HISS predicts that the (010) surface plane of InTlF3 (C2/m, No. 12) (4.4 Å thick layer) has an IP of 7.50 eV.